We ran r2SCAN meta-GGA on K5Na(IO3)6 in P3 and found that its volume is 17.6 Å³ per atom.